First-principles data

TaWCo6 (P4/mmm), -3.6% uniaxial strain along [110] by DFT-PBE -> N(E) within ~0.2 eV of EF 0.901 states/eV per atom, spin polarization near the Fermi level 7.28 %, largest local spin magnetic moment μ_spin 0.234 Bohr magnetons, longitudinal stress in uniaxial tension (+) or compression (−) -16.27 GPa
PtPdSi2 (Pmc21), under uniaxial strain of +0.75% in the [010] direction by LAK -> calculated Eg 0.00 eV
ordered ScIn0.5Ga0.5O3 (P1), P1 configuration, 57% heteroatomic pairs by DFT-r2SCAN -> CBM effective mass 0.42 m_0
ordered YGaAl0.5In0.5N3 (P1), P1 configuration, 43% heteroatomic pairs by DFT-PBE -> theoretical density 5.342 g/cm^3, average nearest-neighbor distance 2.015 Å, unit-cell parameter a 6.042 Å, lattice constant b 8.051 Å, c 8.069 Å